Computed values

Within r2SCAN meta-GGA, the (10-11) surface of hexagonal Sm2RhGe3 (space group P6/mmm) is found to have an E_vac − EF of 3.32 eV. The (0001) surface of BiTe (space group P-3m1) was studied in rev-vdW-DF2, where its E_vac − EF equals 4.75 eV. The (20-3) surface of monoclinic Sc3TeS (space group P21/m) was studied in r2SCAN meta-GGA, where its E_vac − EF equals 3.13 eV. Within r2SCAN meta-GGA, the (001) surface of orthorhombic TiCu2 (space group Cmcm) is found to have an E_vac − EF of 4.59 eV. Within r2SCAN meta-GGA, the (211) surface of tetragonal Mg2PdCd2 (space group I4/mmm) is found to have an E_vac − EF of 3.86 eV. Within r2SCAN meta-GGA, the (001) surface of tetragonal Zr2Au (space group I4/mmm) is found to have an E_vac − EF of 4.50 eV. Within r2SCAN meta-GGA, the (112) surface of BaPtAuSn2 (space group P4/nmm) is found to have an E_vac − EF of 3.68 eV. Within r2SCAN+rVV10, the (010) surface of orthorhombic La5RuSn2 (space group Pbam) is found to have an E_vac − EF of 2.93 eV.